First-principles data

| Formula | Method | Remark | Calculated band gap [eV] | experimental value |
|---|---|---|---|---|
| corundum (aluminum oxide) | r2SCAN+D3 | - | 7.2 | band gap 8.8 eV (α (sapphire)) |
| CdEr₂S₄ spinel | HSE06 | 4f levels left out | 2.1 | optical gap 1.8 eV (spinel, approximate, optical absorption) |